Computed values

Crystal, Space group, System, Functional, Mean distance to the nearest neighbour [Å], Distance between the film's outermost nuclei [Å], Shortest distance between two atoms [Å]
(010)-oriented Sn3InIr2Ca2 surface, "Cm, #8", 4.3 Å film, r2SCAN meta-GGA, 2.686, 3.781, 2.607
(110)-oriented IrTi3 surface, "Fm-3m, #225", 11.0 Å film, r2SCAN meta-GGA, 2.636, 9.162, 2.524
(100)-oriented Al4Ti2Y surface, "I4/mmm, #139", 10.3 Å film, r2SCAN meta-GGA, 2.706, 9.491, 2.603
Pt4CuGa, C2/m, "(110) surface, 10.8 Å film", r2SCAN meta-GGA, 2.558, 9.622, 2.502